First-principles data

AgPtIn2 (No. 123) was studied in HISS+SOC (remark: doubtful), where its mean carrier speed at the Fermi energy equals 11.74 10⁵ m/s.
CuAu2Mo (No. 99) was studied in DFT-HSE06 (remark: doubtful), where its mean carrier speed at the Fermi energy equals 4.488 10⁵ m/s.
ZnPtSrBa (No. 160) was studied in r²SCAN+D3(BJ)-ATM (remark: doubtful), where its mean carrier speed at the Fermi energy equals 3.244 10⁵ m/s.
Zn2Pt (No. 164) was studied in vdW-DF-C09 (remark: doubtful), where its mean carrier speed at the Fermi energy equals 7.950 10⁵ m/s.
Within GAM, Pt2Mo (No. 139) is found to have a mean carrier speed at the Fermi energy of 1.956 10⁵ m/s, a polarization-averaged intraband plasma energy of 2.422 eV, a ħω_p,ab of 2.554 eV, an unscreened plasma frequency along c of 2.135 eV, a mean ρ_0 × λ over crystal directions of 26.15 10⁻¹⁶ Ω m² and an in-plane ρλ product of 25.15 10⁻¹⁶ Ω m².
ZnCa3 (No. 187) was studied in LDA (VWN) (remark: doubtful), where its mean carrier speed at the Fermi energy equals 2.381 10⁵ m/s.
Within HSE12s, TaNbNi2 (P4/mmm) (remark: doubtful) is found to have a mean carrier speed at the Fermi energy of 5.030 10⁵ m/s.
AgNi2V (No. 123) was studied in vdW-DF2 (remark: doubtful), where its mean carrier speed at the Fermi energy equals 2.557 10⁵ m/s.
Within PBEsol+SOC, Pd3Rh (Pm-3m) (remark: doubtful) is found to have a mean carrier speed at the Fermi energy of 2.581 10⁵ m/s.
AlPt3 (No. 187) (lattice fixed to that of Au3Al) was studied in SCAN (remark: doubtful), where its mean carrier speed at the Fermi energy equals 4.519 10⁵ m/s.
Within rVV10, CsCl-type PdMn (+5.4% [110]/[001] shear strain) (remark: not the ground state; doubtful) is found to have a mean carrier speed at the Fermi energy of 4.798 10⁵ m/s.
Within MS-PBEl, AlAu2Y (No. 225) (remark: doubtful) is found to have a mean carrier speed at the Fermi energy of 8.265 10⁵ m/s.
PdRhLa2 (No. 123) was studied in DFT (LDA) (remark: doubtful), where its mean carrier speed at the Fermi energy equals 4.829 10⁵ m/s.
ScMgGe2 (No. 123) was studied in AM05 (remark: doubtful), where its mean carrier speed at the Fermi energy equals 6.842 10⁵ m/s.
RuMo2Ti (No. 216) (at 9 gigapascals) was studied in DFT-HSE06, where its mean carrier speed at the Fermi energy equals 4.377 10⁵ m/s.
SrLiCu2 (R-3m) was studied in mBEEF, where its mean carrier speed at the Fermi energy equals 6.205 10⁵ m/s.
Ba3La (Cmmm) was studied in MS1 (remark: doubtful), where its mean carrier speed at the Fermi energy equals 2.396 10⁵ m/s.
Within rev-vdW-DF2, NaSrBa2 (No. 216) (lattice fixed to that of Ba2SrCa) (remark: doubtful) is found to have a mean carrier speed at the Fermi energy of 2.483 10⁵ m/s.
Within DFT-HSE06, ordered TaSi0.5Ge0.5 (No. 38) (remark: doubtful) is found to have a mean carrier speed at the Fermi energy of 6.221 10⁵ m/s.
Within DFT-PBEsol, RhCaP (No. 187) is found to have a mean carrier speed at the Fermi energy of 4.767 10⁵ m/s, a polarization-averaged intraband plasma energy of 5.809 eV, a ħω_p,ab of 6.903 eV, an unscreened plasma frequency along c of 2.439 eV, a mean ρ_0 × λ over crystal directions of 9.866 10⁻¹⁶ Ω m² and an in-plane ρλ product of 7.356 10⁻¹⁶ Ω m².
ordered HfSi0.5Ge0.5 (No. 38) was studied in LAK (remark: doubtful), where its mean carrier speed at the Fermi energy equals 4.700 10⁵ m/s.
In3Ag (No. 123) was studied in PBEsol+D3(BJ), where its mean carrier speed at the Fermi energy equals 10.24 10⁵ m/s.
Pt3Ir (No. 221) (lattice fixed to that of IrRh3) was studied in DFT-HSE06 (remark: doubtful), where its mean carrier speed at the Fermi energy equals 4.663 10⁵ m/s.
Within DFT-PBEsol, ordered Hf0.25Zr0.75 (No. 25) (remark: doubtful) is found to have a mean carrier speed at the Fermi energy of 2.830 10⁵ m/s.
Ga2AuZr (No. 123) was studied in DFT-HSE06 (remark: doubtful), where its mean carrier speed at the Fermi energy equals 8.625 10⁵ m/s.
Within HISS, Heusler InAu2Y (remark: doubtful) is found to have a mean carrier speed at the Fermi energy of 10.07 10⁵ m/s.
ordered Ta0.5Nb0.5Pd (No. 123) was studied in rMS-RPBEl (remark: doubtful), where its mean carrier speed at the Fermi energy equals 4.807 10⁵ m/s.
Ir2InPb (P4/mmm) (on the lattice of Ir2InGa) was studied in AM05 (remark: doubtful), where its mean carrier speed at the Fermi energy equals 7.556 10⁵ m/s.
Within LDA (VWN), InAgCa2 (No. 123) (remark: doubtful) is found to have a mean carrier speed at the Fermi energy of 4.714 10⁵ m/s.
Within DFT-r2SCAN, L12 PdPt3 (remark: doubtful) is found to have a mean carrier speed at the Fermi energy of 2.898 10⁵ m/s.
Within rev-vdW-DF2, indium bismuthide (InBi) (No. 129) (+0.8% isotropic strain within the (001) plane) is found to have a mean carrier speed at the Fermi energy of 6.415 10⁵ m/s, a strain energy of 0.824 meV atom⁻¹ and a mean in-plane stress (negative in compression) of 0.428 GPa.
CuY2Mg (No. 99) (lattice fixed to that of MgY2Ag) was studied in DFT-r2SCAN (remark: doubtful: the cells may be in different spin or electronic states, so their differences needn't come from the stated change), where its mean carrier speed at the Fermi energy equals 4.349 10⁵ m/s and its ħω_p,ab equals 3.720 eV.